* α-cristobalite SiO2(101) with 4.9 single silanols per nm², P atom (in a molecule with no bond to the surface; bonded to 3 O and C) of intact adsorbed BuPO3H2, coverage 0.61 per nm²: PBEsol ΔSCF on r²SCAN+rVV10 geometries (remark: its lab check passed, but had no case like this) phosphorus 2p3/2 ionisation energy referred to the adsorbate-free surface's vacuum level after calibration against a single measured line 138.96 eV
* HfO2/SiO2 on (001) Si0.75Ge0.25 coherently strained to silicon, added P atom (bonded to 1 O at 1.63 Å and 2 Ge at 2.36 Å; 0.3 Å into the Si0.75Ge0.25 from the Si0.75Ge0.25/SiO2 interface at the channel's lower face) at a Si dangling bond (backed by two Ge and one O) with P in place of the Si (charge 0; 0.3 Å into the Si0.75Ge0.25 from the Si0.75Ge0.25/SiO2 interface at the channel's lower face) in a stack: HSE06 ΔSCF (remark: atoms' shifts narrowly missed their lab check; one small model of the interface; the alloy is an ordered stand-in) E_VBM(Si0.75Ge0.25) − E_CL(P 2p3/2), calibrated to one measured line 129.79 eV
* clean C54-TiSi2(001) slab, P atom (bonded to 3 H, and to Ti of the surface) of intact adsorbed PH3, 0.64 nm⁻² coverage: RPBE ΔSCF on r²SCAN+rVV10 geometries (remark: its lab check passed, but had no case like this; the thin slab distorts; the surface is metastable, as it has a lower form; at best metastable, as a reacted form is lower) P 2p3/2 binding energy (referenced to the Fermi level, calibrated to one measured line) 131.05 eV
* Al2O3 on In-terminated InP(001), mean line of the regular P atoms inside the InP in a stack: PBEsol ΔSCF on HSE06 geometries (remark: one small model of the interface) E_VBM(InP) − E_CL(P 2p3/2), calibrated to one measured line 128.21 eV
* fully strained In0.5Ga0.5P on (001) GaAs, mean line of the regular P atoms inside the In0.5Ga0.5P in a stack: r²SCAN ΔSCF on HSE06 geometries (remark: one small model of the interface; the alloy is an ordered stand-in) E_VBM(GaAs) − E_CL(P 2p3/2), calibrated to one measured line 128.30 eV
* fully strained In0.5Ga0.5As on (001) InP, mean line of the regular P atoms inside the InP in a stack: HSE06 ΔSCF (remark: one small model of the interface; the alloy is an ordered stand-in) E_VBM(In0.5Ga0.5As) − E_CL(P 2p3/2), calibrated to one measured line 128.07 eV
* am-Al2O3 with a surface F concentration of 7.2 at./nm², P atom (bonded to 3 H, and to Al of the surface) of intact adsorbed PH3, 0.90 nm⁻² coverage: HSE06 ΔSCF on r²SCAN+rVV10 geometries (remark: its lab check passed, but had no case like this; one small patch, and a learned potential made the glass; the surface is metastable, as it has a lower form) phosphorus 2p3/2 ionisation energy referred to the adsorbate-free surface's vacuum level after calibration against a single measured line 138.46 eV
* InP(100)-(2×2), ending in P dimers with one H each, surface P atom (bonded to P and 2 In; level with the surface's top heavy atom; one of 4 alike): HSE06 ΔSCF on r²SCAN+rVV10 geometries (remark: its lab check passed, but had no case like this) P 2p3/2 ionization potential (IP, relative to vacuum, aligned to one experimental line) 133.46 eV, P 2p3/2 binding energy shift relative to the substrate peak 0.25 eV
* pristine Rh(111), P atom (bonded to 3 H, and to Rh of the surface) of intact adsorbed PH3, 1.01 nm⁻² coverage: RPBE ΔSCF on r²SCAN+rVV10 geometries (remark: its lab check passed, but had no case like this; at best metastable, as a reacted form is lower) P 2p3/2 binding energy (referenced to the Fermi level, calibrated to one measured line) 130.69 eV
* gaseous phosphorus trifluoride (PF3), P atom (bonded to 3 F), isolated gas-phase molecule: RPBE ΔSCF on r²SCAN+rVV10 geometries P 2p3/2 ionization potential (IP, relative to vacuum, aligned to one experimental line) 141.53 eV, P 2p3/2 chemical shift referenced to the phosphorus atom bonded to 3 H in the free PH3 molecule 4.49 eV
* bare Ru(0001), P atom (bonded to 3 H, and to Ru of the surface) of intact adsorbed PH3, coverage 0.99 per nm²: PBEsol ΔSCF on r²SCAN+rVV10 geometries (remark: its lab check passed, but had no case like this; at best metastable, as a reacted form is lower) P 2p3/2 binding energy (referenced to the Fermi level, calibrated to one measured line) 130.55 eV
* gaseous phosphorus pentafluoride (PF5), P atom (bonded to 5 F), isolated gas-phase molecule: r²SCAN ΔSCF on r²SCAN+rVV10 geometries P 2p3/2 ionization potential (IP, relative to vacuum, aligned to one experimental line) 144.50 eV, P 2p3/2 chemical shift referenced to the phosphorus atom bonded to 3 H in the free PH3 molecule 7.46 eV, initial-state contribution to the P 2p3/2 core-level shift relative to P bonded to 3 H in gas-phase PH3 6.84 eV, P 2p3/2 BE shift due to final-state effects, referenced to P with 3 bonded H neighbors in PH3 vapor 0.62 eV